Calculated properties

Ir4Ca4SO13 in C2, monoclinic, well-separated dopants; r2SCAN+D3(BJ)+SOC; density of states within about 0.4 eV of the Fermi level: 0.611 states/eV per atom
Sc3InAl3N7 in Cm, neutral N vacancy (site 1 of 7), 42-atom cell, from the pure elements; HSE06 (remark: doubtful: it includes the strain energy of another functional's geometry); formation energy: 3.8 eV
(100) ordered Cd0.6Hg0.4S0.8Te0.2 surface in Imm2, orthorhombic, t_film = 8.5 Å; r2SCAN; ionization energy: 5.6 eV
(110) ZrTiCrN3 surface in I4mm, tetragonal, t_film = 8.7 Å; LDA (remark: doubtful: it includes the strain energy of another functional's geometry); surface energy: 1.6 J/m2